{"formula": "20 nm P-doped Si layer (1×10²¹ cm⁻³) on a substrate doped with B (1×10¹⁸ cm⁻³) after annealing at 1250 °C for 0.0054 s with the interstitial concentration scaled by a factor of 0.6", "xc": "r²SCAN solubility by mass action in a pair-diffusion simulation", "electrically active impurity concentration at the surface [10¹⁹ cm⁻³]": 32.6}
{"formula": "sample of germanium with an initial P concentration of 2×10¹⁹ cm⁻³ in the top 60 nm and 1×10¹⁶ cm⁻³ background Ga, held at 633 °C for 70 seconds", "xc": "r²SCAN solubilities by mass action, with pair-diffusion equations", "electrically active impurity concentration at the surface [10¹⁹ cm⁻³]": 1.93}